We ran r2SCAN meta-GGA on lead hexathiohypodiphosphate [P21/c] and found that its net moment is 0.00 μB per atom.
When K3TlNbO3F3 [P4mm] is calculated with DD-r2SCANH with spin-orbit coupling, the computed band gap is 4.52 eV.
We ran the study of doping limits (r2SCAN+rVV10, against HSE06's band edges) on MoBTe3 [P-3m1] and found that its p-type doping limit above the valence-band top is -0.99 eV and its n-type doping limit below the conduction-band bottom is -0.48 eV.
We ran HSE06 with spin-orbit coupling where it matters, averaged at 300 K, over all directions on ZnBeS2 [Pna21] and found that its mean hole mass in HSE06 is 1.08 mₑ.
We ran r2SCAN+rVV10 on BiScO4 [Cmmm] and found that its volume is 12.8 Å³ per atom.
We ran r2SCAN meta-GGA on Ti9C6Sb2Cl4 [C2/m] and found that its bulk modulus is 105 GPa.
When La2LuGa4AlO12 [Ibca] is calculated with r2SCAN meta-GGA, the energy of formation is -2.89 eV per atom.
When skutterudite Sn3Ir2S3 is calculated with an optimally tuned hybrid (PBE-based), the tuned share of exact exchange at short range is 17.7 % and the spread of the Wannier function that it's tuned on is 5.51 Å².